DFT results

With r²SCAN, we obtain for orthorhombic Zr4FeN2 (space group Cmcm) a largest magnetic moment from the spin density integrated over an atomic sphere of 1.82 μ_B. Calculations on monoclinic AuGeAs (space group C2) with r²SCAN yield an electron mass in a direction 4° away from the perpendicular to the b–c plane of 0.45 m₀ and a me* perpendicular to that axis of 0.11 m₀. Calculations on rhombohedral Pu7SbBr12 (space group R-3) with r2SCAN+U yield a magnetization M of 2.0 μB per atom. Calculations on tetragonal Cs2CaAt2Cl2 (space group I4/mmm) with r2SCAN+rVV10 yield an energy above the convex hull of 0.0 meV atom⁻¹, a calculated density of 4.63 g/cm3 and a formation energy E_f calculated with spin–orbit coupling (SOC) of -2.076 eV atom⁻¹.